First-principles data

DD-RSH-CAM with spin-orbit coupling predicts that Li5Ag4CuSc6In4O20 (space group C2/m) has a computed difference between the lowest direct and fundamental band gaps (E_dir − E_g) in DD-RSH-CAM of 0.06 eV. DD-RSH-CAM with spin-orbit coupling gives orthorhombic lanthanum gallate (space group #62) a computed difference between the lowest direct and fundamental band gaps (E_dir − E_g) in DD-RSH-CAM of 0.07 eV. DD-RSH-CAM with spin-orbit coupling predicts that Sc4Se3SCl4 (space group #11) has a computed difference between the lowest direct and fundamental band gaps (E_dir − E_g) in DD-RSH-CAM of 0.09 eV. DD-RSH-CAM with spin-orbit coupling predicts that Sr3MgCdAs2Se2 (space group P2/m) has a computed difference between the lowest direct and fundamental band gaps (E_dir − E_g) in DD-RSH-CAM of 0.06 eV. DD-RSH-CAM with spin-orbit coupling predicts that Ca2MoTeO8 (space group P2) has a computed difference between the lowest direct and fundamental band gaps (E_dir − E_g) in DD-RSH-CAM of 0.14 eV. DD-RSH-CAM with spin-orbit coupling predicts that Li2Ca2MgSn2Te6 (space group #166) has a computed difference between the lowest direct and fundamental band gaps (E_dir − E_g) in DD-RSH-CAM of 0.11 eV. DD-RSH-CAM with spin-orbit coupling gives Cu4PSe4I (space group #82) a computed difference between the lowest direct and fundamental band gaps (E_dir − E_g) in DD-RSH-CAM of 0.00 eV. DD-RSH-CAM with spin-orbit coupling predicts that cubic yttria has a computed difference between the lowest direct and fundamental band gaps (E_dir − E_g) in DD-RSH-CAM of 0.03 eV. DD-RSH-CAM with spin-orbit coupling predicts that ordered InSe0.5S0.5 (space group #31) has a computed difference between the lowest direct and fundamental band gaps (E_dir − E_g) in DD-RSH-CAM of 0.56 eV. DD-RSH-CAM with spin-orbit coupling gives BeZnSi2As4 (space group #112) a computed difference between the lowest direct and fundamental band gaps (E_dir − E_g) in DD-RSH-CAM of 0.26 eV. DD-RSH-CAM with spin-orbit coupling predicts that Sr2Ag2SeSF2 (space group #51) has a computed difference between the lowest direct and fundamental band gaps (E_dir − E_g) in DD-RSH-CAM of 0.00 eV. DD-RSH-CAM gives sodium thiocarbonate (space group #15) a computed difference between the lowest direct and fundamental band gaps (E_dir − E_g) in DD-RSH-CAM of 0.48 eV.